Computed values

rock-salt magnesium monosulfide (+3% uniaxial deformation along [110], cell otherwise fixed) was studied in SevenNet-0 (machine-learned potential), where its energy relative to the unstrained cell equals 5.795 meV/atom and its uniaxial stress, positive in tension equals 3.395 GPa.